DFT results

At the r²SCAN level, MgRh6As4 [P-6m2] shows an elastic constant (C11) of 288 GPa, an elastic constant (C12) of 149 GPa, an elastic constant (C13) of 153 GPa, an elastic constant (C33) of 241 GPa and an elastic constant (C44) of 48.5 GPa. At the r²SCAN level, CuInNiY [F-43m] shows a bulk modulus of 102 GPa. At the r2SCAN+rVV10 level, AgMg2Se4Sn [I-42m] shows a mean Bader charge (Ag) of 0.31 e, a mean Bader charge (Mg) of 1.65 e, a mean Bader charge (Sn) of 1.06 e and a mean Bader charge (Se) of -1.17 e. According to r2SCAN+rVV10 shifted to the HSE06 gap, C3H7N3O3S [P21/c] has a refractive index at 589 nm (along b) of 1.57, a refractive index at 589 nm (at 17° from a) of 1.62 and a refractive index at 589 nm (at 21° from c) of 1.67. According to r2SCAN+U, CoLi4O6Si [C2] has a mean Bader basin volume (Li) of 2.7 Å³, a mean Bader basin volume (Co) of 6.6 Å³, a mean Bader basin volume (Si) of 2.5 Å³ and a mean Bader basin volume (O) of 12.1 Å³. At the r²SCAN level, AgIn2Ti [P4/mmm] shows a mean Bader basin volume (Ti) of 13.9 Å³, a mean Bader basin volume (Ag) of 19.5 Å³ and a mean Bader basin volume (In) of 22.0 Å³. According to r2SCAN+U, iron(III) tellurite (Fe2(TeO3)3) [Pnma] has a formation energy of -1.35 eV per atom. At the r²SCAN level, TmCuAs2 [P4/nmm] shows a states at the Fermi level per eV per atom of its element (Tm 5d) of 0.13, a states at the Fermi level per eV per atom of its element (Cu 3d) of 0.095, a states at the Fermi level per eV per atom of its element (As 4s) of 0.023 and a states at the Fermi level per eV per atom of its element (As 4p) of 0.23. At the r2SCAN+rVV10 level, Rb6InBi3 [P21/m] shows a nearest neighbours (In–Bi) of 2.82 Å, a nearest neighbours (Rb–Rb) of 3.63 Å, a nearest neighbours (Rb–Bi) of 3.65 Å and a nearest neighbours (Rb–In) of 3.84 Å. According to r²SCAN, AuMg2Ni2Sc5 [P4/mbm] has a nearest neighbours (Sc–Ni) of 2.55 Å, a nearest neighbours (Sc–Au) of 2.90 Å and a nearest neighbours (Mg–Ni) of 3.05 Å. At the r²SCAN level, Li2RhPtCd2In2 [P-4m2] shows a field gradient Vzz (Cd) of -0.77 ×10²¹ V/m², a field gradient's asymmetry (Cd) of 0.73, a field gradient Vzz (In) of -2.86 ×10²¹ V/m², a field gradient's asymmetry (In) of 0.85, a quadrupole coupling size (In) of 53.4 MHz and a highest NQR line (In) of 8.36 MHz. At the r2SCAN+rVV10 level, K3NpS8Sc3 [R-3m] shows an energy above hull of 23 meV/atom, a cohesive energy of 4.99 eV/atom, a density of 3.35 g/cm³ and a formation energy with spin-orbit coupling of -2.009 eV/atom. At the r2SCAN shifted to the HSE06 gap + spin-orbit coupling level, Cs2K3NpO6 [C2/m] shows a refractive index at 589 nm (at 25° from c) of 1.83, a refractive index at 589 nm (at 48° from a) of 1.84 and a refractive index at 589 nm (along b) of 1.84. At the r²SCAN level, SBT (SrBi2Ta2O9) [I4/mmm] shows a distance to the next valence band of 0.00 eV. At the r2SCAN+rVV10 level, Ca3SSe2 [P-3m1] shows an energy above hull of 6 meV/atom, a cohesive energy of 4.90 eV/atom and a density of 3.47 g/cm³. According to r2SCAN+rVV10, AuClO3Se [P-1] has an electron mass within layers of 0.99 m_e, an electron density of states mass of 1.9 m_e, an effective density of conduction states at 300 K of 6.8e+19 per cm³, a distance to the next conduction band of 0.50 eV, a hole mass of 4.4 m_e and a hole mass within layers of 11 m_e. According to r²SCAN, silicon dioxide (SiO2) [I-43m] has a theoretical band gap of 6.52 eV. Measurements on SiO2 (phase not stated) find a band gap of 9.0 eV (300 K). At the r²SCAN level, Mg3MnPd12 [P4/mmm] shows a resistivity times mean free path along worst axis of 10.9 ×10⁻¹⁶ Ω m² and a spin polarisation of current of 1 %. At the r²SCAN level, RhIr3 [Cmmm] shows a resistivity times mean free path along worst axis of 4.07 ×10⁻¹⁶ Ω m². At the r²SCAN level, Ag3Ca3Zn [C2/m] shows a resistivity times mean free path along worst axis of 29.1 ×10⁻¹⁶ Ω m². According to r²SCAN, Ge2NbSc2 [P4/mbm] has a formation energy of -0.73 eV per atom. According to r²SCAN, Ba6GaIr [Pm] has a states at the Fermi level per eV per atom of its element (Ba 5d) of 0.71, a states at the Fermi level per eV per atom of its element (Ir 5d) of 0.32, a states at the Fermi level per eV per atom of its element (Ga 4s) of 0.030 and a states at the Fermi level per eV per atom of its element (Ga 4p) of 0.40. At the r2SCAN+rVV10 level, As3Se4TeY8 [R-3m] shows a field gradient Vzz (As) of 0.84 ×10²¹ V/m², a field gradient's asymmetry (As) of 0.80, a quadrupole coupling size (As) of 6.30 MHz, a highest NQR line (As) of 3.47 MHz, a field gradient Vzz (Te) of 1.28 ×10²¹ V/m² and a field gradient's asymmetry (Te) of 0.00. According to r²SCAN, Zr2VGe2 [P4/mbm] has a states at the Fermi level of 0.57 per eV per atom.